Simulation summary

Compound; Space group; System; Theory; Remark; Result
TiN; Fm-3m, #225; close-packed B-type step (triangular microfacet) on the Ti-terminated (111) surface, unreconstructed, step height one layer, (221) vicinal with 8.6 Å terraces, most stable edge termination (PBEsol, chemical potentials midway between pure-element limits), minimum-coordination atom Ti with 3 neighbours, 0.67 extra N atoms per period beyond the crystal and its terraces; RPBE on rescaled PBEsol geometries; "the same calculation in r2SCAN+rVV10 missed its lab check; the unreconstructed terrace may be unstable against steps"; "step formation energy per period (chemical potentials midway between the pure elements' limits) -538 meV; step formation energy per length (chemical potentials midway between the pure elements' limits) -177.9 meV/Å; step formation energy per period (Ti-rich, at pure Ti's chemical potential) 485 meV; step formation energy per period (N-rich, at pure N's chemical potential) -1561 meV"
WSi2; -; step along [001] on the (110) surface, C11b structure, unreconstructed, one layer high, from the vicinal (320) surface with terraces 11.3 Å wide; PBEsol; the same calculation in r2SCAN+rVV10 missed its lab check; "step formation energy per period 1109 meV; step formation energy per length 141.9 meV/Å"
Co; P6_3/mmc, #194; step running along [1-210] that results from misorientation towards (10-10) on the (10-11) surface, vicinal surface: (20-21), unreconstructed, step height: one layer, terrace width: 8.0 Å, terrace termination: short d_12, edge termination: 2nd lowest PBEsol energy, min. CN: 6 (Co); r²SCAN+rVV10 on rescaled PBEsol geometries; "this method missed its lab check; a single point with large forces left, so relaxing it would change the energy; depends on the convention for the terraces' area, here their perpendicular projection"; "step formation energy per period 404 meV; step formation energy per length 163.9 meV/Å"
Ir; Fm-3m, #225; ledge along [1-12] on the (110)-oriented surface, vicinal model: unreconstructed (7 5 -1), single-height steps, terrace width = 6.6 Å; LDA on rescaled PBEsol geometries; the same calculation in r2SCAN+rVV10 missed its lab check; "step formation energy per period 273 meV; step formation energy per length 58.2 meV/Å"